Calculated properties

α-cristobalite SiO2(101) slab bearing 4.9 chlorine atoms per square nanometer, one impact of a neutral 25 eV Ar atom, incident at 0° to the surface normal, trajectory 1.52 Å from Cl (height 1.5 Å above the top) and 1.48 Å from Si (depth 0.5 Å below the top), 0 K slab
functional: r2SCAN molecular dynamics
remark: not checked against measurements; one trajectory, not a mean
relaxed depth of the Ar that stays (below the host's highest atom, negative above it): 2.2 Å
distance from the Ar that stays to the nearest O atom (after relaxing): 2.64 Å
number of the slab's bonds left broken (between the atoms that remain, after relaxing): 0.00